Formula	Space group	Theory	Result
Ca2Mn2Si4O11(OH)4·2H2O	#5	r2SCAN+U	mean Bader basin volume (Ca) 12.2 Å³; mean Bader basin volume (Mn) 7.9 Å³; mean Bader basin volume (H) 1.8 Å³; mean Bader basin volume (Si) 2.8 Å³; mean Bader basin volume (O) 15.7 Å³
C14H11NO4	#15	r2SCAN+rVV10 shifted to the HSE06 gap	onset of direct absorption at 1 per μm 2.96 eV; calculated onset above band gap 0.07 eV; onset of direct absorption at 10 per μm 3.09 eV; direct absorption at 589 nm 0.00 per μm; efficiency of an ideal solar cell 0.5 μm thick by direct absorption 5.1 %
Ra2CuO2Cl	#166	HSE	calculated band gap 3.55 eV
HfFe4Sb	#216	r²SCAN	volume 14.5 Å³ per atom
AgAu5Zn4	#123	r²SCAN	shear modulus 20.9 GPa; Young's modulus 59.5 GPa; Poisson ratio 0.43; density 14.1 g/cm³; hydrostatic bulk modulus 133 GPa; universal anisotropy index 12
Tl2AgBrCl3	#38	r2SCAN+rVV10	mean electron effective mass 4.30 electron masses
vacancy-ordered double perovskite Cs2PdI6	-	r2SCAN+rVV10	colour CIELAB (L*) 36; colour CIELAB (a*) 12; colour CIELAB (b*) -21; colour CIELAB (C*) 24
Ca2Pt6BP	#59	r²SCAN	colour CIELAB (L*) 77; colour CIELAB (a*) -1; colour CIELAB (b*) 6; colour CIELAB (C*) 6
ordered Ba3AsI0.5Br1.5	#12	r2SCAN+rVV10	states at the Fermi level 0.36 per eV per atom
Sc2Sb	#129	r²SCAN	interband ε2 (0.5 eV) 29; interband ε2 (0.75 eV) 22; interband ε2 (1 eV) 18; interband ε2 (1.25 eV) 16; interband ε2 (1.5 eV) 15; interband ε2 (2 eV) 11
Ni5Cu4	#139	r²SCAN	mean Bader basin volume (Ni) 10.9 Å³; mean Bader basin volume (Cu) 10.8 Å³
Mn22CoC6	#225	r²SCAN	mean Bader basin volume (Mn) 10.7 Å³; mean Bader basin volume (Co) 12.0 Å³; mean Bader basin volume (C) 9.7 Å³
Ag3GeI2F6	C2/m	r²SCAN	interband ε2 (3 eV) 0.14; interband ε2 (5 eV) 2.7
CsNbBr6	C2/c	r2SCAN+rVV10	energy above hull 0.0 meV/atom; cohesive energy 3.38 eV/atom; density 4.51 g/cm³
RbCuGa2Br8	#147	r2SCAN+rVV10	energy above hull 23 meV/atom; cohesive energy 2.95 eV/atom; density 4.39 g/cm³
Mn2InO5	#55	r2SCAN+U	energy above hull 6 meV/atom; density 5.89 g/cm³